## non-crystalline SiO₂ with 4.1 surface OH groups per square nanometer, reaction O-H* + HfI4 → O-HfI3* + HI, cell footprint 1.45 nm²
r2SCAN+rVV10 results
remark: one patch of a glass that a learned potential made; the slab has a lower form
dTS(H–I) of the bond formed in the reaction: 1.80 angstrom
dTS(Hf–O) of the bond formed in the reaction: 2.02 angstrom
O–H separation at the saddle point for the bond that breaks: 1.35 angstrom
Hf–I separation at the saddle point for the bond that breaks: 4.04 angstrom
lower bound on the saddle-point imaginary frequency: 390 cm^-1
ZPE(TS) − ZPE(separated reactants): -0.18 eV